DFT results

* octafluorocyclobutane adsorbed on Si0.5Ge0.5(100), with OH on each dimer's Si and H on its Ge, on alternate sides of the row, 0.82 intact molecules per nm²: r2SCAN+rVV10 (remark: one random arrangement of the alloy) minimum nonbonded F(ads)···Ge(surf) distance 3.31 Å, largest C-F bond length change upon adsorption -0.012 Å